r2SCAN+rVV10 gives tetragonal As₂CsMg₄Sb in P4/mmm an electron effective mass of 0.32 m0. r2SCAN gives orthorhombic Mg₂Pd₅Pt in Pbam an average Mg Bader charge of 1.63 e, an average Pd Bader charge of -0.49 e and an average Pt Bader charge of -0.81 e.